DFT results

* Ag2O6PV in C2/m, biaxial ε_∥ = +1%, (100) plane: HSE06 theoretical minimum direct band gap 3.461 eV, elastic strain energy 1.198 meV/atom, mean biaxial stress (tension positive) 1.822 GPa
* BeCd3S2Te2 in R3m: HSE06 theoretical minimum direct band gap 1.005 eV
* In5Ga3Se8 in P3m1: rev-vdW-DF2 theoretical minimum direct band gap 0.268 eV
* Al3As6BGa2 in Cm, biaxial ε_∥ = +1.2%, (010) plane: M08-SO theoretical minimum direct band gap 3.366 eV
* Ag5F2O4P in Amm2: HSE06 theoretical minimum direct band gap 2.009 eV
* LaFAt2 in R3m: HSE06+D3 theoretical minimum direct band gap 3.127 eV, modulus of rigidity (Hill average) 9.18 GPa, modulus of elasticity (Hill average) 23.61 GPa, C11 67.36 GPa, C12 28.08 GPa, C13 3.53 GPa
* Cd2MgO5Sn2 in Cm: LDA theoretical minimum direct band gap 1.256 eV
* Mg3Sn4GeO8 in Pm, at 3 GPa: SCAN+rVV10 theoretical minimum direct band gap 0.834 eV